Computed values

[r2SCAN+rVV10] H₂K₂N₂Ni (space group No. 12): modulus of rigidity = 11 GPa, Young's modulus E = 30 GPa